First-principles data

Task: estimate the PET-OMat-S (machine-learned potential) result for wurtzite CdSe (-1% (11$\bar{2}$0) biaxial strain).
Answer: energy relative to the unstrained cell 1.276 meV/atom and mean in-plane stress, positive in tension -0.677 GPa

Task: estimate the r2SCAN meta-GGA result for monoclinic WAlO$_4$ (C2/m) (-1% (001) biaxial strain).
Answer: energy relative to the unstrained cell 2.696 meV/atom and mean in-plane stress, positive in tension -4.386 GPa

Task: estimate the HSE06+D3(BJ) result for trigonal HfPtSe$_3$Te (P3m1) (+1.5% biaxial strain parallel to (0001), zero out-of-plane strain).
Answer: energy relative to the unstrained cell 5.681 meV/atom and mean in-plane stress, positive in tension 2.572 GPa

Task: estimate the DFT-LDA result for rhombohedral ZrSe$_2$ (R$\bar{3}$m) (+1.5% (0001) biaxial strain).
Answer: energy relative to the unstrained cell 4.361 meV/atom and mean in-plane stress, positive in tension 1.913 GPa

Task: estimate the MACE-MPA-0+D3(BJ) (machine-learned potential) result for orthorhombic Ca$_3$MgO$_4$ (Cmmm) (+1.6% uniaxial deformation along [001], cell otherwise fixed).
Answer: energy relative to the unstrained cell 2.174 meV/atom and uniaxial stress, positive in tension 3.354 GPa

Task: estimate the SOGGA result for rhombohedral ordered Mg$_{0.25}$Hg$_{0.75}$Se$_{0.25}$Te$_{0.75}$ (R3m) (+1.6% biaxial strain parallel to (0001), zero out-of-plane strain).
Answer: energy relative to the unstrained cell 4.921 meV/atom and mean in-plane stress, positive in tension 1.479 GPa

Task: estimate the PET-OMat-S (machine-learned potential) result for tetragonal ordered Sc$_{0.25}$Ga$_{0.5}$Al$_{0.25}$N (P$\bar{4}$2m) (-1.6% (100) biaxial strain).
Answer: energy relative to the unstrained cell 4.111 meV/atom and mean in-plane stress, positive in tension -3.471 GPa

Q: What does MS0 give for SrCO3 (R3m) (-0.75% biaxial strain in the (11-20) plane)?
A: The energy relative to the unstrained cell is 0.766 meV/atom and the mean in-plane stress, positive in tension is -0.863 GPa.

Q: What does r2SCAN meta-GGA give for orthorhombic ordered Cd$_{0.4}$Hg$_{0.6}$S$_{0.6}$Se$_{0.4}$ (Imm2) (+1.2% (001) biaxial strain)?
A: The energy relative to the unstrained cell is 0.971 meV/atom and the mean in-plane stress, positive in tension is 0.474 GPa.

Q: What does optB88-vdW give for romarchite (SnO) (-1% strain applied along the [110] axis)?
A: The energy relative to the unstrained cell is 0.926 meV/atom and the uniaxial stress, positive in tension is -1.542 GPa.

Task: estimate the SevenNet-0 (machine-learned potential) result for trigonal LaAgCdSb$_2$ (P3m1) ([11$\bar{2}$0]–[1$\bar{1}$00] shear strain: +4.5%).
Answer: energy relative to the unstrained cell 2.818 meV/atom and shear stress 0.685 GPa

Task: estimate the AM05 result for rhombohedral Li$_7$TaO$_6$ (R3) (+2.4% uniaxial deformation along [0001], cell otherwise fixed).
Answer: energy relative to the unstrained cell 2.551 meV/atom and uniaxial stress, positive in tension 3.916 GPa

Q: What does DFT (PBEsol) give for monoclinic Cu2SiS3 (Cc) (+1.8% shear strain between [010] and [100])?
A: The energy relative to the unstrained cell is 0.737 meV/atom and the shear stress is 0.769 GPa.

Q: What does PET-OMat-S+D3(BJ) (machine-learned potential) give for MgZnGeS4 (I-4) (+2.4% uniaxial strain along [110], other dimensions held)?
A: The energy relative to the unstrained cell is 3.137 meV/atom and the uniaxial stress, positive in tension is 1.944 GPa.

Task: estimate the r²SCAN+D3(BJ) result for monoclinic CaMg$_3$Se$_4$ (Cm) (-2.4% strain applied along the [010] axis).
Answer: energy relative to the unstrained cell 1.992 meV/atom and uniaxial stress, positive in tension -0.975 GPa

Q: What does MACE-MPA-0 (machine-learned potential) give for rhombohedral Ba$_2$CaZn$_3$O$_3$S$_3$ (R3) (-4.5% (0001) biaxial strain)?
A: The energy relative to the unstrained cell is 30.20 meV/atom and the mean in-plane stress, positive in tension is -5.476 GPa.

Task: estimate the PET-OMat-S (machine-learned potential) result for trigonal Al$_5$InAs$_6$ (P$\bar{3}$1m) (-1% strain applied along the [1$\bar{1}$00] axis).
Answer: energy relative to the unstrained cell 0.465 meV/atom and uniaxial stress, positive in tension -0.751 GPa

Q: What does PET-OMAD-S (machine-learned potential) give for orthorhombic Mo$_2$Ru$_2$CoIrSi$_6$ (Fmm2) ([010]–[001] shear strain: +3.6%)?
A: The energy relative to the unstrained cell is 2.846 meV/atom and the shear stress is 1.706 GPa.

Q: What does PET-OMat-S (machine-learned potential) give for rhombohedral Lu$_2$RuNi$_3$ (R$\bar{3}$m) (-3.6% biaxial strain parallel to (10$\bar{1}$0), zero out-of-plane strain)?
A: The energy relative to the unstrained cell is 44.41 meV/atom and the mean in-plane stress, positive in tension is -14.20 GPa.

Task: estimate the r²SCAN+SOC result for trigonal ordered Ba$_{0.5}$Sr$_{0.5}$AlGaO$_4$ (P$\bar{3}$) (+1% (0001) biaxial strain).
Answer: energy relative to the unstrained cell 2.028 meV/atom and mean in-plane stress, positive in tension 2.295 GPa

Q: What does r2SCAN meta-GGA give for cubic AlB$_3$N$_4$ (P$\bar{4}$3m) (-1.5% uniaxial deformation along [110], cell otherwise fixed)?
A: The energy relative to the unstrained cell is 3.726 meV/atom and the uniaxial stress, positive in tension is -10.87 GPa.

Q: What does r2SCAN meta-GGA give for cubic NbFe$_2$In (Fm$\bar{3}$m) (+2% (110) biaxial strain)?
A: The energy relative to the unstrained cell is 13.21 meV/atom and the mean in-plane stress, positive in tension is 7.168 GPa.

Q: What does Stillinger-Weber (force field) give for monoclinic ordered Cd$_{0.5}$Hg$_{0.5}$Se (Cm) (+1.5% (001) biaxial strain)?
A: The energy relative to the unstrained cell is 3.387 meV/atom and the mean in-plane stress, positive in tension is 1.278 GPa.

Q: What does HSE06 hybrid DFT give for hexagonal Ca$_2$AuCuP$_2$ (P$\bar{6}$m2) (-1% (10$\bar{1}$0) biaxial strain)?
A: The energy relative to the unstrained cell is 1.782 meV/atom and the mean in-plane stress, positive in tension is -1.459 GPa.